Simulation summary

| Crystal | Space group | System | Theory | Remark | Principal ¹³C hyperfine value (smallest in size) [MHz] | Principal ¹³C hyperfine value (middle in size) [MHz] | Principal ¹³C hyperfine value (largest in size) [MHz] | Core-polarization part of the isotropic ¹³C hyperfine coupling [MHz] |
|---|---|---|---|---|---|---|---|---|
| 3C-SiC | F-43m | Rh on Si's site, 3C polytype, charge -1, spin 1, about Cs symmetry, nucleus: C with 3 Si at 1.84 to 1.87 Å and 1 Rh at 2.02 Å, 2.02 Å from the atom with the most spin, the higher in isotropic coupling's size of 2 such | DFT-HSE06 | the ground state is unsure | -0.39 | -2.96 | 13.0 | -5.78 |